DFT results

## ZrMg2O4 in Imma
r²SCAN+D3(BJ) results
min. optical phonon freq. at Γ (imag. as negative): 95.12 cm-1
mean high-frequency relative permittivity: 3.446
n_∞ (orientational average): 1.856

## ordered SrSe0.8Te0.2 in Immm, +1.2% [001] uniaxial strain
HSE06 results
computed E_gap: 2.75 eV

## Hf6NiAl2 in P-62m
PET-OMat-S (machine-learned potential) results
formation energy: -0.32 eV atom⁻¹

## Sr2AgCd in Amm2
PET-OMAD-S (machine-learned potential) results
formation energy: -0.27 eV atom⁻¹

## Ta4CuAg3Al4 in P2/m
r2SCAN results
volume: 15.8 Å³ per atom

## AgSrP in P-6m2
SevenNet-0 (machine-learned potential) results
min. optical phonon freq. at Γ (imag. as negative): 90.09 cm-1

## AlBN2 in Pmn21, +3% equibiaxial strain in (100)
AK13 results
computed E_gap: 5.02 eV

## InAlS3 in C2/m
HSE06+D3(BJ) results
min. optical phonon freq. at Γ (imag. as negative): 52.41 cm-1

## TiGe3O8 in C2/m
r2SCAN results
crystallographic density D_x: 5.679 g/cm3
mean nearest-neighbour (NN) spacing: 1.888 Å
unit-cell parameter a: 8.905 Å
b: 5.801 Å
length of lattice vector c: 4.458 Å
lattice parameter β (conventional cell): 90.23 °

## cristobalite-like GeSe2 in I-42d
r2SCAN results
volume: 28.2 Å³ per atom

## Ga7NP3As3 in R3m
GFN1-xTB (tight binding) results
volume: 21.7 Å³ per atom

## CuNi2Hf in I-4m2
PBEsol results
density of electronic states g(E) within roughly 0.2 eV on either side of the Fermi level: 0.281 states/eV per atom
avg. Fermi velocity v_F: 5.672 10⁵ m/s
Voigt–Reuss–Hill shear modulus: 75.76 GPa
VRH-averaged elastic modulus E: 200.0 GPa
C11: 253.9 GPa
C12: 176.8 GPa